DFT results

At the DFT-HSE06 level, ordered Al$_2$Sn$_{0.5}$Si$_{0.5}$Te (space group I$\bar{4}$) (remark: doubtful) shows a CBM effective mass of 0.35 m_e.